CH3CH2CH2(ads) → CH3CHCH2(ads) + H(ads) on the Ru(10-11) surface by harmonic transition-state theory on r²SCAN+rVV10//rev-vdW-DF2 (remark: the same calculation in rev-vdW-DF2 missed its lab check on barriers) => log10 of the forward rate constant in s⁻¹ at 200 °C 11.9, log10 of the forward rate constant in s⁻¹ at 300 °C 12.1, log10 of the forward rate constant in s⁻¹ at 400 °C 12.2, base-10 logarithm of the per-site reverse rate constant in s⁻¹ at 300 °C and unit coverages 6.4
*CH2CH + *O → *C2H2 + *OH on Mo(321) by harmonic transition-state theory on rev-vdW-DF2 (remark: this method missed its lab check on barriers) => log10 k_fwd (s⁻¹ per site, unit coverages) at 200 °C 1.1, log10 k_fwd (s⁻¹ per site, unit coverages) at 300 °C 3.2, log10 k_fwd (s⁻¹ per site, unit coverages) at 400 °C 4.8, base-10 logarithm of the per-site reverse rate constant in s⁻¹ at 300 °C and unit coverages 1.8